Calculated properties

Lu3InO4F4 (space group P1, no. 1); WC (remark: doubtful: it includes the strain energy of another functional's geometry); ΔHf -3.48 eV per atom
Sr2BiSbO6 (space group R-3, no. 148); MACE-MPA-0 (machine-learned potential); cell volume per atom 15.3 Å^3/atom
Sr5CaAg4In2 (space group C2/m); GGA-PBEsol (remark: without LO-TO splitting); highest phonon wavenumber at q = 0 (without LO–TO splitting) 168 1/cm
Li2TeF6 (space group P-31m); SevenNet-l3i5+D3(BJ) (machine-learned potential); ΔHf -2.56 eV per atom
ordered ZnSi0.5Ge0.5P0.5As1.5 (space group P1, no. 1); MS0 (remark: doubtful: it includes the strain energy of another functional's geometry); ΔHf -0.20 eV per atom
Hf2S (space group P63/mmc), +1.5% biaxial strain in the (0001) plane; r2SCAN meta-GGA; cell volume per atom 19.8 Å^3/atom
ordered Ta0.25Nb0.75CoGe (space group P-43m, no. 215); OFR2; ΔHf -0.57 eV per atom
K3ClBr2 (space group P-3m1, no. 164), at 1.5 GPa; HSE06+BSE; 589 nm refractive index with excitonic contributions included 1.791